Simulation summary

We ran DFT (PBEsol) on Be2Cu4SiGeSe8 in No. 44 and found that its heat of formation is -0.33 eV atom⁻¹.